First-principles data

## MoTe2, sheet
r²SCAN results
computed energy band gap: 1.12 eV

## β-Nb2N (space group P-31m), -3.6% biaxial strain in the (0001) plane, other dimensions held
LDA results
nearest-neighbor distance averaged over all atoms: 2.083 Å
shortest N–X distance (X in the first shell): 2.081 Å
maximum distance from N to its first-shell neighbors: 2.090 Å

## monoclinic Sn₂Ge₃S₂Te₃ (space group Cm, no. 8), under uniaxial strain of -1.6% in the [010] direction
r²SCAN results
maximum distance from Sn to its first-shell neighbors: 3.361 Å
average lateral strain: 0.683 %

## monoclinic TiZr₂TaSe₈ (space group C2/m, no. 12), +1.5% isotropic strain within the (100) plane
GFN1-xTB (tight binding) results
remark: doubtful: it relaxed to a cell whose proportions differ from the given one's by over 8%
computed energy band gap: 0.00 eV

## trigonal ordered Mg₀.₅Zn₀.₅O (space group P3m1, no. 156), P3m1 ordering, 33% unlike pairs
r²SCAN results
remark: doubtful: it includes the strain energy of another functional's geometry
energy difference ΔE with respect to the P3m1 arrangement having 17% dissimilar-atom pairs: -1.824 meV atom⁻¹

## orthorhombic W₂MoSi₆ (space group C222, no. 21), +1.6% isotropic strain within the (100) plane
r²SCAN results
maximum distance from Mo to its first-shell neighbors: 2.722 Å
out-of-plane strain ε⊥ for the (100) orientation: -0.741 %

## cubic YGa₃ (space group Pm3̄m, no. 221)
optB88-vdW results
formation energy from the elements: -0.54 eV per atom

## cuprite-type Ag₂O, under uniaxial strain of +1.5% in the [110] direction
GGA-PBEsol results
crystallographic density Dx: 7.410 g cm⁻³
nearest-neighbor distance averaged over all atoms: 2.037 Å
shortest O–X distance (X in the first shell): 2.036 Å
maximum distance from O to its first-shell neighbors: 2.038 Å
average lateral strain: -0.806 %
experiment: unstrained Ag2O (Pn-3m): density 7200 kg/m³